Task: estimate the PBEsol result for AgAuGa₂Mg₂Zr in P2/m (remark: doubtful).
Answer: extinction coefficient κ (λ = 589 nm) 2.794

Q: What does PBEsol give for FeIn3 in P42/mnm (remark: doubtful: two programs disagree under PBEsol)?
A: The extinction coefficient κ (λ = 589 nm) is 2.113.

Q: What does HSE03 give for the zirconium selenide ZrSe in I4₁md (remark: doubtful)?
A: The extinction coefficient κ (λ = 589 nm) is 2.597.

Task: estimate the r2SCAN result for InAl3GaSb5 in Cm (remark: doubtful).
Answer: extinction coefficient κ (λ = 589 nm) 0.692

Q: What does r2SCAN give for HfAl3 in Fmmm (remark: doubtful: two programs disagree under PBEsol)?
A: The extinction coefficient κ (λ = 589 nm) is 2.376.

Q: What does PBEsol give for O substituting for N (next to 3 In and 1 Sc) in Sc2In3AlN6 in P31m (5.56% O) (remark: doubtful)?
A: The extinction coefficient κ (λ = 589 nm) is 0.062.

Task: estimate the evGW0@r2SCAN result for ordered In₀.₂Al₀.₂Ga₀.₆Sb in Cm (remark: doubtful).
Answer: extinction coefficient κ (λ = 589 nm) 0.438